Compound	Space group	Case	Method	Remark	Surface energy [J/m2]	experiment
Ga(010) surface	Cmcm	4.0 Å film	HSE06	doubtful: it includes the strain energy of another functional's geometry	0.73	Ga (Cmce): mean surface energy 0.767 J/m² (283 to 293 K)
BaMg2Ag4Zn(11-20) surface	R-3m	11.5 Å film	r²SCAN+SOC	doubtful: it includes the strain energy of another functional's geometry	0.70	-
Co4NiAl3(11-20) surface	R3m	3.9 Å film	GGA-PBEsol	-	2.06	-
MgYAlGe2	P3m1	(11-20) surface, 4.2 Å film	HSE06	doubtful: it includes the strain energy of another functional's geometry	0.95	-
MgVO3(010) surface	Cmcm	5.1 Å film	HSE06	-	0.81	-
La2AgSi2	C2/m	(010) surface, 6.6 Å film	PET-OMAD-S (machine-learned potential)	-	1.09	-
Hf2RuAl3	P63/mmc	(10-10) surface, 9.0 Å film	BEEF-vdW	doubtful: it includes the strain energy of another functional's geometry	1.82	-
Ta2AlO6(001) surface	P4_2/mnm	8.9 Å film	r²SCAN	-	2.30	-
Rh2Pd(100) surface	I4/mmm	6.7 Å film	BLYP	doubtful: it includes the strain energy of another functional's geometry	1.41	-
Ir5Pt(100) surface	Cmmm	5.8 Å film	SevenNet-0 (machine-learned potential)	-	2.77	-
MgPt5Al2(100) surface	I4/mmm	6.0 Å film	GGA-PBEsol	-	1.88	-
AgBi2O3F(010) surface	P2_1/m	8.9 Å film	r²SCAN	-	0.42	-
Sr2ScO3F(100) surface	P4/nmm	10.1 Å film	r²SCAN	-	0.88	-
Ti3W3Al2(10-10) surface	R32	8.2 Å film	HSEsol	doubtful: it includes the strain energy of another functional's geometry	2.56	-
InAlSe2(010) surface	Cc	8.7 Å film	HSE06	doubtful: it includes the strain energy of another functional's geometry	0.07	-
AgHg2AlSe4(100) surface	I-42m	12.0 Å film	rMS-RPBEl	doubtful: it includes the strain energy of another functional's geometry	0.09	-
Nb3WMo2(010) surface	Cm	9.6 Å film	r²SCAN	-	3.32	-
Rb2Se5(010) surface	C2/m	21.2 Å film	r²SCAN	-	0.27	-
NbWMo2(010) surface	Immm	9.0 Å film	vdW-DF3-opt2	doubtful: it includes the strain energy of another functional's geometry	3.08	-
Cu2HgSiSSe3(010) surface	Cm	8.0 Å film	r²SCAN	-	0.44	-
SrBiO2Br(010) surface	P2_1/m	8.5 Å film	HSE12	doubtful: it includes the strain energy of another functional's geometry	0.44	-
BaAgBi(11-20) surface	P-6m2	12.2 Å film	N12-SX	doubtful: it includes the strain energy of another functional's geometry	0.60	-
Pd8AgZn2(100) surface	C2/m	6.5 Å film	LDA	doubtful: it includes the strain energy of another functional's geometry	2.21	-
Sr2SbSnP(010) surface	P2_1/m	4.4 Å film	optB88-vdW	doubtful: it includes the strain energy of another functional's geometry	0.59	-
HfCrP(10-10) surface	P-62m	17.0 Å film	r²SCAN	doubtful: it includes the strain energy of another functional's geometry	2.10	-
Y3NiZn2Al3(10-10) surface	P-62m	12.0 Å film	vdW-DF3-opt2	doubtful: it includes the strain energy of another functional's geometry	1.46	-
Pd2Au3Sn2(010) surface	C2/m	7.0 Å film	HSE06	doubtful: it includes the strain energy of another functional's geometry	0.97	-
ZrCoZn(10-10) surface	P-62m	11.7 Å film	HSE06	doubtful: it includes the strain energy of another functional's geometry	1.87	-
AlGeO3(10-10) surface	P-31m	4.2 Å film	MS-PBEl	doubtful: it includes the strain energy of another functional's geometry	1.27	-
Ru2CoAl2(001) surface	I4/mmm	14.0 Å film	GGA-PBEsol	-	1.42	-
SrHN(110) surface	I4mm	15.9 Å film	PET-MAD-S 1.6+D3(BJ) (machine-learned potential)	-	0.34	-
Ba2AuSi(11-20) surface	R3m	4.4 Å film	HSE06	doubtful: it includes the strain energy of another functional's geometry	0.51	-